| Compound | Case | Method | Remark | Result |
|---|---|---|---|---|
| low-density amorphous InGaZnO$_{4}$ (5.53 g/cm³) | Ga atom (bonded to 4 O; 3.35 Å from the defect) at an O vacancy holding two H (charge 0; as two H on metals; the missing O was bonded to 1 Ga and 2 Zn; nearest metals Zn at 1.7 Å, Ga at 2.2 Å, Zn at 2.6 Å, Zn at 3.3 Å and Ga at 3.7 Å) | r2SCAN meta-GGA | not checked against measurements; a learned potential made the glass; includes a lasting rearrangement of the glass; with the core hole its sign may differ | Ga 1s binding energy shift in the initial-state approximation, relative to the Ga mean in the pristine film 0.06 eV; initial-state Ga 1s core-level shift (CLS) from the same atom's binding energy in the pristine structure 0.12 eV |
| amorphous In-Ga-Zn oxide (In:Ga:Zn = 2:2:1) | Ga atom (bonded to 5 O; 4.00 Å from the defect) at interstitial H (charge +1; as a hydroxyl; nearest metals Zn at 2.4 Å, In at 2.4 Å, Zn at 2.6 Å, Ga at 2.7 Å and Zn at 2.9 Å) | r2SCAN meta-GGA | not checked against measurements; a learned potential made the glass; without the cell's charged background, about 0.2 eV higher per unit of positive charge; with the core hole its sign may differ | Ga 1s binding energy shift in the initial-state approximation, relative to the Ga mean in the pristine film -0.28 eV; initial-state Ga 1s core-level shift (CLS) from the same atom's binding energy in the pristine structure -0.09 eV |
| amorphous In-Ga-Zn oxide (In:Ga:Zn = 5:1:6) | Ga atom (bonded to 4 O; 2.57 Å from the defect) at an O vacancy holding two H (charge +2; as one H on metal and a hydroxyl; the missing O was bonded to 3 In; nearest metals In at 2.0 Å, In at 2.3 Å, In at 2.6 Å, In at 2.9 Å and In at 3.3 Å) | r2SCAN meta-GGA | not checked against measurements; a learned potential made the glass; without the cell's charged background, about 0.2 eV higher per unit of positive charge; with the core hole its sign may differ | Ga 1s binding energy shift in the initial-state approximation, relative to the Ga mean in the pristine film 0.35 eV; initial-state Ga 1s core-level shift (CLS) from the same atom's binding energy in the pristine structure 0.41 eV |
| amorphous In-Ga-Zn-O (In:Ga:Zn = 1:3:2) | Ga atom (bonded to 4 O; 3.91 Å from the defect) at interstitial H (charge -1; as H on metal; nearest metals Zn at 1.7 Å, Zn at 1.7 Å, Zn at 2.4 Å, Zn at 3.1 Å and In at 3.1 Å) | r2SCAN meta-GGA | not checked against measurements; a learned potential made the glass; usually not the lowest form at this charge; without the cell's charged background, about 0.2 eV higher per unit of positive charge; with the core hole its sign may differ | Ga 1s binding energy shift in the initial-state approximation, relative to the Ga mean in the pristine film 0.16 eV; initial-state Ga 1s core-level shift (CLS) from the same atom's binding energy in the pristine structure -0.03 eV |
| In-Ga-O in the amorphous phase (In:Ga at. ratio 3:1) | Ga atom (bonded to 5 O; 2.96 Å from the defect) at an O vacancy (charge 0; the missing O was bonded to 2 In and 1 Ga; nearest metals Ga at 1.6 Å, In at 2.0 Å, In at 2.2 Å, Ga at 3.0 Å and In at 3.5 Å) | r2SCAN meta-GGA | not checked against measurements; a learned potential made the glass; with the core hole its sign may differ | Ga 1s binding energy shift in the initial-state approximation, relative to the Ga mean in the pristine film 0.20 eV; initial-state Ga 1s core-level shift (CLS) from the same atom's binding energy in the pristine structure -0.05 eV |
| amorphous In-Ga-Zn oxide (In:Ga:Zn = 5:1:3) | Ga atom (neighbours O at 1.82, 1.83, 1.84 and 1.88 Å; nearest metal Ga at 3.09 Å), defect-free, quenched sample 1 | r2SCAN meta-GGA | not checked against measurements; a learned potential made the glass | Ga 1s binding energy shift in the initial-state approximation, relative to the Ga mean in the pristine film 0.31 eV |
| Ga-Zn-O in the amorphous phase (Ga:Zn at. ratio 5:1) | Ga atom (bonded to 4 O; to 5 O without the defect; 2.37 Å from the defect) at an O vacancy (charge +2; the missing O was bonded to 4 Ga; nearest metals Ga at 1.9 Å, Ga at 2.1 Å, Ga at 2.2 Å, Ga at 2.4 Å and Ga at 3.6 Å) | r2SCAN meta-GGA | not checked against measurements; a learned potential made the glass; without the cell's charged background, about 0.2 eV higher per unit of positive charge; with the core hole its sign may differ | Ga 1s binding energy shift in the initial-state approximation, relative to the Ga mean in the pristine film 0.49 eV; initial-state Ga 1s core-level shift (CLS) from the same atom's binding energy in the pristine structure 0.30 eV |
| amorphous In-Ga-Zn-O (In:Ga:Zn = 1:2:1) | Ga atom (bonded to 4 O; 2.43 Å from the defect) at interstitial H (charge -1; as H on metal; nearest metals Ga at 1.6 Å, Ga at 2.4 Å, Ga at 2.7 Å, Ga at 2.8 Å and Zn at 3.4 Å) | r2SCAN meta-GGA | not checked against measurements; a learned potential made the glass; usually not the lowest form at this charge; without the cell's charged background, about 0.2 eV higher per unit of positive charge; with the core hole its sign may differ | Ga 1s binding energy shift in the initial-state approximation, relative to the Ga mean in the pristine film 0.12 eV; initial-state Ga 1s core-level shift (CLS) from the same atom's binding energy in the pristine structure -0.04 eV |
| amorphous In-Ga-Zn-O (In:Ga:Zn = 4:1:1) | Ga atom (bonded to 5 O; 2.96 Å from the defect) at an O vacancy holding one H (charge -1; as H on metal; the missing O was bonded to 2 In and 2 Ga; nearest metals Ga at 1.8 Å, Ga at 2.2 Å, In at 2.3 Å, In at 2.3 Å and Ga at 3.4 Å) | r2SCAN meta-GGA | not checked against measurements; a learned potential made the glass; the structure isn't a minimum in HSE06; it may ionize in a larger cell; metals trap two of the electrons, and in HSE06 such forms are almost never as stable as charge +1; without the cell's charged background, about 0.2 eV higher per unit of positive charge; with the core hole its sign may differ | Ga 1s binding energy shift in the initial-state approximation, relative to the Ga mean in the pristine film 0.10 eV; initial-state Ga 1s core-level shift (CLS) from the same atom's binding energy in the pristine structure -0.04 eV |
| amorphous In-Ga oxide (In:Ga = 1:1) | Ga atom (bonded to 5 O; 3.18 Å from the defect) at an O vacancy (charge 0; the missing O was bonded to 1 In and 2 Ga; nearest metals Ga at 1.7 Å, Ga at 1.7 Å, In at 2.5 Å, In at 2.9 Å and Ga at 3.2 Å) | r2SCAN meta-GGA | not checked against measurements; a learned potential made the glass; with the core hole its sign may differ | Ga 1s binding energy shift in the initial-state approximation, relative to the Ga mean in the pristine film -0.28 eV; initial-state Ga 1s core-level shift (CLS) from the same atom's binding energy in the pristine structure -0.06 eV |
| amorphous Ga2O3 | Ga atom (bonded to 5 O; 2.45 Å from the defect) at interstitial H (charge -1; as a hydroxyl; nearest metals Ga at 2.4 Å, Ga at 2.7 Å, Ga at 3.6 Å, Ga at 3.7 Å and Ga at 3.7 Å) | r2SCAN meta-GGA | not checked against measurements; a learned potential made the glass; metals trap two of the electrons, and in HSE06 such forms are almost never as stable as charge +1; without the cell's charged background, about 0.2 eV higher per unit of positive charge; with the core hole its sign may differ | Ga 1s binding energy shift in the initial-state approximation, relative to the Ga mean in the pristine film -0.36 eV; initial-state Ga 1s core-level shift (CLS) from the same atom's binding energy in the pristine structure -0.25 eV |
| In-Ga-O in the amorphous phase (In:Ga at. ratio 2:1) | Ga atom (bonded to 4 O; 2.57 Å from the defect) at an O vacancy (charge 0; the missing O was bonded to 2 In and 1 Ga; nearest metals In at 1.7 Å, In at 1.7 Å, Ga at 2.6 Å, Ga at 3.1 Å and Ga at 3.3 Å) | r2SCAN meta-GGA | not checked against measurements; a learned potential made the glass; it may ionize in a larger cell; with the core hole its sign may differ | Ga 1s binding energy shift in the initial-state approximation, relative to the Ga mean in the pristine film -0.46 eV; initial-state Ga 1s core-level shift (CLS) from the same atom's binding energy in the pristine structure -0.18 eV |
| amorphous In-Ga-Zn-O (In:Ga:Zn = 2:1:1) | Ga atom (bonded to 4 O; 2.53 Å from the defect) at interstitial H (charge -1; as a hydroxyl; nearest metals Ga at 2.5 Å, Ga at 2.6 Å, In at 2.8 Å, Ga at 3.1 Å and Ga at 3.1 Å) | r2SCAN meta-GGA | not checked against measurements; a learned potential made the glass; it may ionize in a larger cell; metals trap two of the electrons, and in HSE06 such forms are almost never as stable as charge +1; includes a lasting rearrangement of the glass; without the cell's charged background, about 0.2 eV higher per unit of positive charge; with the core hole its sign may differ | Ga 1s binding energy shift in the initial-state approximation, relative to the Ga mean in the pristine film 0.12 eV; initial-state Ga 1s core-level shift (CLS) from the same atom's binding energy in the pristine structure 0.07 eV |
| amorphous In-Ga-Zn-O (In:Ga:Zn = 1:1:2) | Ga atom (bonded to 4 O; 3.08 Å from the defect) at interstitial H (charge -1; as a hydroxyl; nearest metals Ga at 2.4 Å, In at 2.6 Å, Zn at 2.9 Å, Ga at 3.1 Å and Ga at 3.3 Å) | r2SCAN meta-GGA | not checked against measurements; a learned potential made the glass; metals trap two of the electrons, and in HSE06 such forms are almost never as stable as charge +1; includes a lasting rearrangement of the glass; without the cell's charged background, about 0.2 eV higher per unit of positive charge; with the core hole its sign may differ | Ga 1s binding energy shift in the initial-state approximation, relative to the Ga mean in the pristine film 0.15 eV; initial-state Ga 1s core-level shift (CLS) from the same atom's binding energy in the pristine structure -0.13 eV |
| amorphous In-Ga-Zn oxide (In:Ga:Zn = 2:1:2) | Ga atom (bonded to 4 O; to 5 O without the defect; 3.93 Å from the defect) at an O vacancy (charge 0; the missing O was bonded to 1 In and 2 Ga; nearest metals Ga at 1.2 Å, In at 1.9 Å, Ga at 2.1 Å, Ga at 3.3 Å and Zn at 3.4 Å) | r2SCAN meta-GGA | not checked against measurements; a learned potential made the glass; it may ionize in a larger cell; with the core hole its sign may differ | Ga 1s binding energy shift in the initial-state approximation, relative to the Ga mean in the pristine film 0.05 eV; initial-state Ga 1s core-level shift (CLS) from the same atom's binding energy in the pristine structure -0.22 eV |
| In-Ga-O in the amorphous phase (In:Ga at. ratio 1:5) | Ga atom (bonded to 6 O; 3.74 Å from the defect) at interstitial H (charge -1; as H on metal; nearest metals Ga at 1.7 Å, In at 2.0 Å, Ga at 3.1 Å, Ga at 3.2 Å and Ga at 3.2 Å) | r2SCAN meta-GGA | not checked against measurements; a learned potential made the glass; usually not the lowest form at this charge; includes a lasting rearrangement of the glass; without the cell's charged background, about 0.2 eV higher per unit of positive charge; with the core hole its sign may differ | Ga 1s binding energy shift in the initial-state approximation, relative to the Ga mean in the pristine film -0.06 eV; initial-state Ga 1s core-level shift (CLS) from the same atom's binding energy in the pristine structure 0.01 eV |